Simulation summary

When an O atom (neighbours Ga at 1.89 Å (which has 4 O), Zn at 1.96 Å (5 O), In at 2.14 Å (4 O), Zn at 2.16 Å (5 O); 2.71 Å from the defect) at interstitial H (charge -1; as H on metal; nearest metals Zn at 1.8 Å, In at 2.0 Å, Ga at 2.8 Å, Ga at 3.1 Å and In at 3.2 Å) in amorphous InGaZnO4 is calculated with r2SCAN (remark: such values missed their lab check; a learned potential made the glass; usually not the lowest form at this charge), the quadrupole coupling C_Q of ¹⁷O is -3.84 MHz and the field-gradient asymmetry η is 0.53.
When the wet-chemical oxidation of SiGe by aqueous peracetic acid as modeled at the Ge-H bond of the GeH(SiH3)2-H cluster (microsolvated by 3 additional waters, 1 mol/L etchant, concerted oxidation) is calculated with ωB97M-V/SMD//B3LYP-D4 (remark: this method missed its lab check; B3LYP-D4 and ωB97M-V disagree, so the saddle may be misplaced; probably too high, as this functional overestimates saddles with a long O-O bond; ωB97M-V's barriers for Ge and SiGe are far above those from measured etch rates), the gas-phase electronic part of the Gibbs energy barrier at 25 °C is 95.8 kJ/mol, the continuum solvation part of the Gibbs energy barrier at 25 °C is -8.6 kJ/mol, the zero-point part of the Gibbs energy barrier at 25 °C is -4.1 kJ/mol, the thermal enthalpy part of the Gibbs energy barrier at 25 °C is 2.7 kJ/mol and the entropic (-TΔS) part of the Gibbs energy barrier at 25 °C is 45.9 kJ/mol.
When Fe on Si's site in Si2N2O in Cmc21 (charge -1, spin 5/2, about C1 symmetry, nucleus: N with 2 Si at 1.67 to 1.68 Å and 1 Fe at 1.89 Å, 1.89 Å from the atom with the most spin) is calculated with r2SCAN on HSE06 geometries (remark: the sign means little, as η is near 1), the quadrupole coupling eQVzz/h of ¹⁴N is -1.01 MHz.
We ran RPBE//rev-vdW-DF2 on the reaction Al(CH3)F2* → AlF2* + CH3* on Rh(211) (remark: this method puts whole depositions too far uphill) and found that its reaction energy (each species adsorbed separately) is -0.39 eV.
When one added water molecule (whole or as two hydroxyls) in amorphous In-Ga-Zn oxide (In:Ga:Zn = 10:1:1) (at a site beside a void where it rests at charge 0 as two hydroxyls, with O bonded to Zn at 2.11 Å, In at 2.16 Å, In at 2.26 Å, and O bonded to Zn at 2.10 Å, In at 2.14 Å, In at 2.39 Å, Fermi level at the conduction band minimum, against water vapour) is calculated with HSE06 (remark: a learned potential made the glass; not checked against measurements, and a related check on crystals missed; without dispersion; one site in one model), the formation energy (charge 0) is -0.96 eV.
We ran rev-vdW-DF2 on the reaction AlH(hfac)* → AlH* + hfac* on Al-terminated θ-CuAl2(001) (hfac: hexafluoroacetylacetonate) (remark: this method missed its lab check; the barrier may be too low, as DFT didn't follow the whole path; DFT didn't follow the whole path) and found that its activation barrier from the adsorbed reactant is 1.29 eV.
We ran r2SCAN with HSE06 band edges on a Sn_B center in c-BN (at the chemical-potential limit giving the lowest formation energy, Δμ(Sn) = 0 eV, Δμ(B) = -1.6 eV (elemental references)) (remark: not converged with the cell's size; not checked against measurements) and found that its formation energy with Fermi level at valence band top (charge +1) is 6.44 eV and its formation energy with Fermi level in mid gap is 9.34 eV.
We ran HSE06 on r2SCAN+rVV10 geometries on polar orthorhombic Hf0.5Zr0.5O2 (space group Pca2_1) with 12.5% of the cations replaced by Al and 12.5% by Ta (cell relaxed to zero stress, single Hf12Zr12Al4Ta4O64 SQS, all units switched together through Pbcm, oxygen penetrating the cation planes) and found that its calculated band gap (at the transition state) is 4.93 eV.
We ran DD-r2SCAN + one-dimensional multiphonon theory with HSE06 coupling on a Cr_In center in cubic In2O3 (6-fold O-coordinated In site, mean distance 2.18 Å, total magnetic moment 2 μB for q = +1 and 3 μB for q = 0, metastable configuration for q = +1) (remark: other routes probably dominate; depends on where the coupling is taken; such values missed their lab check badly, and real capture can be far faster) and found that its direct multiphonon capture cross-section at 300 K (electron capture at charge +1) is 1.9e-20 cm².
When a shorted capacitor of wurtzite AlN (0001) between W(110) electrodes (12 cation planes thick, bcc W strained to fit the film, abrupt single-domain model) is calculated with TASK on r2SCAN+rVV10 geometries (remark: not checked against measurements), the out-of-plane electric field in the film (negative if it opposes the polarization) is 3.3 MV/cm.
We ran rev-vdW-DF2 on r2SCAN+rVV10 geometries on one N2 molecule in Si4O5N2 glass (within a ring of 7 Si, 3 N and 4 O at a single cell's bottleneck, centred 2.18 Å from the nearest atom of the undeformed glass, tightest contact 2.36 Å from N to O) (remark: not checked against measurements; a learned potential made the glass) and found that its barrier to permeation (highest point of the easiest path through the glass, relative to the free gas) is 2.29 eV and its barrier to diffusion (highest point of the easiest path through the glass, relative to the lowest site) is 2.29 eV.
We ran r2SCAN on an Ru atom dissolved interstitially in amorphous TaB2 (relaxed from the largest voids, site-averaged) (remark: this method missed its lab check; a learned potential made the glass; single hops understate the barrier to diffusion) and found that its barrier of the easiest single hop is 1.83 eV and its solution energy at the easiest hop's saddle (against bulk Ru) is 2.09 eV.
We ran DD-RSH-CAM on a Rh_Zr center in monoclinic ZrO2 in P21/c, monoclinic (remark: less sure for a partly filled d or f shell; the carriers may be the host's own; a charge may not be stable) and found that its transition level above valence band (+3/+1) is 1.37 eV and its transition level below conduction band (+3/+1) is 4.92 eV.
When the gas-phase dissociative ionization e⁻ + MoCl2(NCMe)2 → MoCl2(NCMe) + MeCN⁺ + 2 e⁻ (NCMe: acetonitrile) is calculated with B2GP-PLYP-D3(BJ)//ωB97X-D3(BJ) (remark: not checked against measurements), the thermochemical threshold energy at 0 K is 12.70 eV.
When an Al atom (bonded to 5 O at 1.78 to 2.09 Å; 2.1 Å from the defect's centre; 3.8 Å into the amorphous Al2O3 from the electrode's outer plane) at interstitial H (2.5 Å into the amorphous Al2O3 from the electrode's outer plane) in a stack of metal-insulator-metal stack (amorphous Al2O3, TiN(001) electrodes, O excess of 5.2 atoms/nm²) is calculated with PBEsol ΔSCF on r2SCAN geometries (remark: atoms' shifts narrowly missed their lab check; one small model of the interface; the stack has a lower, rebuilt form; the shift's zero is unsure by a few tenths of an eV; the frozen core made Al's shifts 12% off in test molecules), the core-level Al 2p binding-energy shift (relative to the mean line 3 to 5.5 Å from the metal in the amorphous Al2O3 without the defect) is 0.24 eV, the initial-state part of the Al 2p shift (relative to the mean line 3 to 5.5 Å from the metal in the amorphous Al2O3 without the defect) is 0.28 eV and the final-state (screening) part of the Al 2p shift (relative to the mean line 3 to 5.5 Å from the metal in the amorphous Al2O3 without the defect) is -0.04 eV.
When SiGe (F-43m) at a substitutional Ga doping level of 7.3×10²⁰ cm⁻³ (Si-site dopant fraction x = 3.12%) (ordered alloy, neutral dopants in a periodic supercell, undoped r2SCAN lattice parameters, without SOC) is calculated with LAK on r2SCAN geometries (remark: the same calculation in HSE06 missed its lab check), the optical effective mass (undoped host with as many holes in rigid bands) is 0.334 m_e and the unscreened plasma energy (undoped host with as many holes in rigid bands) is 1.74 eV.
We ran r2SCAN+rVV10 on the etch step (*Ge)2(*SiCl)SiCl → the surface without it + SiCl2(g) (SiCl2 leaving, with its neighbour's Cl; Ge in place of two of the site's Si neighbours) on Si(100)-(2×1), with one Cl on each dimer atom (1.18 nm² cell) (remark: this method missed its lab check on desorption; for the first to leave a perfect terrace) and found that its reaction energy (to the separated products) is 5.24 eV and its desorption energy of the gaseous product is 0.59 eV.
We ran CCSD(T)//ωB97X-D3(BJ) on the dipolar dissociation (DD) channel e⁻ + RuF2(OH) → [OH]⁻ + [RuF2]⁺ + e⁻ (gas phase) (remark: not checked against measurements) and found that its thermochemical threshold energy at 0 K is 11.12 eV.
We ran transition-state theory on optB88-vdW//r2SCAN+rVV10 on the reaction Ru(tmm)(CO)3 → Ru(tmm)(CO)2* + CO (Ru(tmm)(CO)3 = tricarbonyl(trimethylenemethane)ruthenium) at a full inhibitor layer of aniline (bound by aniline + OH* → C6H6N* + H2O; 4.2 per nm²) on Cu2O(100) surface bearing 5.6 bridging OH groups per nm², representing the native oxide of copper (surface cell area 1.43 nm², p = 10 Pa) (remark: not checked against measurements; from a constrained structure, not a true saddle; the final products' energy is unknown; with estimated vibrations) and found that its log10 of the net rate per site in s⁻¹, ignoring competing reactions (150 °C) is -44.7, its log10 of the net rate per site in s⁻¹, ignoring competing reactions (250 °C) is -36.4 and its log10 of the net rate per site in s⁻¹, ignoring competing reactions (350 °C) is -30.7.
When P on N's site in β-Si3N4 in P63/m (on the N site with 3 Si neighbours at a mean 1.73 Å, net spin 0 μB at charge +2 and 1 μB at charge +1) is calculated with DD-r2SCAN (remark: one charge is never the lowest (negative U)), the mass-weighted displacement ΔQ between the charge states (+2/+1) is 3.85 amu^½ Å and the largest displacement of an atom between the charge states (+2/+1) is 0.58 Å.
We ran PBEsol on Cu at the coincidence-site interface formed by Ru(0001) and 3C-SiC(111) with Si termination (1 solute per 0.76 nm², 4:3 surface unit cell match, twist angle 30°, SiC strain 1.4% and 1.4%) (remark: the same calculation in r2SCAN missed its lab check; an idealized interface, with no sites tried inside the SiC; includes a transfer of charge that parted faces wouldn't have) and found that its Rice-Wang change in the work of separation per solute atom (negative if embrittling) (solute on the SiC fracture surface) is -0.06 eV.
We ran PBEsol on polar o-ZrO2 with 3.12% of the cations replaced by Ca and 1.56% of the O sites left vacant as compensation (ε = +1% (biaxial), (111) film, Zr31CaO63 SQS supercell, uniform P reversal, oxygen moving across the cation planes via a Pbcm structure) (remark: the same calculation in r2SCAN+rVV10 missed its lab check; real films switch at far lower fields) and found that its intrinsic coercive field from the path's steepest slope (forward) is 16.2 MV/cm and its intrinsic coercive field from the path's steepest slope (backward) is 15.1 MV/cm.
We ran a collision-limit estimate on ωB97M-V//PBE0-D3(BJ) on the gas-phase reaction Ca(OtBu)2 → Ca(OtBu) + OtBu (remark: not checked against measurements) and found that its log10 of an upper bound on the high-pressure rate constant in s⁻¹ (200 °C) is -27.2, its log10 of an upper bound on the high-pressure rate constant in s⁻¹ (300 °C) is -19.2 and its log10 of an upper bound on the high-pressure rate constant in s⁻¹ (400 °C) is -13.6.
When the Vac_Zn–Vac_O complex in wurtzite ZnO in P63mc, hexagonal (charge +1, spin 1/2, about C1 symmetry, nucleus: Zn with 4 O at 1.93 to 1.99 Å, 1.99 Å from the atom with the most spin) is calculated with r2SCAN on HSE06 geometries, the quadrupole coupling eQVzz/h of ⁶⁷Zn is 11.2 MHz and the net spin on the atom (in its Voronoi cell) is 0.012 electrons.
We ran PBEsol on HSE06 geometries on Ti on Hf's site in HfZrO4 in Pc (polar orthorhombic phase, Hf and Zr in alternate (001) planes, charge +1, spin 1/2, about C1 symmetry, nucleus: Zr with 7 O at 2.03 to 2.29 Å, 2.29 Å from the atom with the most spin) (remark: hardly checked against measurements for such a metal; a lower, rearranged state exists; the isotropic part is numerically unsure by about 3 MHz; the isotropic part lacks core polarization) and found that its isotropic ⁹¹Zr hyperfine coupling a is 3.42 MHz.
We ran HSE06+rVV10 on r2SCAN+rVV10 geometries on one In atom on free-standing monolayer 1H-MoS2 with two neighbouring empty S columns (where it lands, in a periodic sheet of 77 atoms) and found that its highest filled level relative to the vacuum (on the atom's side) is -5.86 eV and its lowest empty level relative to the vacuum (on the atom's side) is -4.68 eV.
We ran PBE0-D3(BJ) on the gas-phase reaction Hf(NHEt)(NMe2)3 → HfH(NMe2)3 + HN=CHMe (remark: not checked against measurements) and found that its reaction enthalpy at 298 K is 189.0 kJ/mol and its reaction entropy at 298 K and 1 bar is 157 J/(mol K).
When interfacial Ni in the Rh(111)/Al2O3(0001) coincidence interface (alpha polymorph of Al2O3, Al-terminated) (most favorable segregation site, 1 solute per 0.75 nm², supercell with 3:1 surface cells, rotation angle 30°, in-plane strains in Al2O3 of -2.2% and -2.2%) is calculated with r2SCAN (remark: an idealized interface, with no sites tried inside the Al2O3; the host has moments that may be an artifact), the shortest Ni-O distance from the solute is 2.28 Å, the shortest Ni-Al distance from the solute is 2.51 Å, the shortest Ni-Rh distance from the solute is 2.58 Å, the Bader charge of the Ni solute is 0.29 e, the Hirshfeld magnetic moment of the Ni solute is 1.00 μB and the Voronoi volume of the Ni solute is 13.2 Å³.
We ran HSE06 on a W_i center in wurtzite GaN in P63mc, hexagonal (spin-polarized, total moment 1 μB at charge state +3 and 2 μB at charge state +2, not the lowest-energy structure but a metastable one at charge state +3) and found that its mass-weighted displacement ΔQ between the charge states (+3/+2) is 2.05 amu^½ Å and its largest displacement of an atom between the charge states (+3/+2) is 0.12 Å.
We ran RPBE//rev-vdW-DF2 on an adlayer of CN on Al-terminated γ-TiAl(110) (1.37 nm² cell) (remark: not checked against measurements; the surface itself rearranges; lies above a mixture of thinner and denser layers in rev-vdW-DF2) and found that its mean formation energy per adsorbate (5.8 per nm², against CH4(g), NH3(g) and H2(g)) is 2.21 eV and its mean formation energy per adsorbate (7.3 per nm², against CH4(g), NH3(g) and H2(g)) is 2.25 eV.
We ran rev-vdW-DF2 on C6H6 adsorbed on the Mo(111) surface (remark: this method missed its lab check on binding energies) and found that its harmonic free energy of adsorption at 10 Pa (200 °C) is -0.82 eV, its harmonic free energy of adsorption at 10 Pa (300 °C) is -0.56 eV and its harmonic free energy of adsorption at 10 Pa (400 °C) is -0.31 eV.
We ran PBE0-D3(BJ)//ωB97X-D3(BJ) on gaseous Co(allyl)(CO) (name: (allyl)(carbonyl)cobalt) (remark: the singlet is spin-contaminated, so the true gap is probably about twice this) and found that its electronic energy of the singlet relative to the triplet is 0.45 eV.